Simulation summary

* gaseous Ir(EtCp)(C2H4)2, name: (ethylcyclopentadienyl)bis(ethylene)iridium: binary-encounter-Bethe (BEB) theory on Hartree-Fock orbitals with an ωB97M-V threshold (remark: not checked against measurements; Hartree-Fock's electronic state may differ from DFT's) total electron-impact ionization cross section at the peak 32.5 Å², electron energy at the peak of the ionisation cross section 74 eV
* wurtzite GaN, complex formed by a vacant Ga site and Fe on the Ga site, charge -3, spin 5/2, about C1 symmetry, nucleus: Fe with 4 N at 1.83 to 2.03 Å, part of the defect and with the most spin: PBEsol on HSE06 geometries (remark: transition-metal guests' couplings missed their lab check; the orbital term is left out, and may be large) isotropic hyperfine constant a of iron-57 -8.70 MHz, ⁵⁷Fe dipolar hyperfine parameter A_dip (A∥ = A_iso + 2A_dip) 0.60 MHz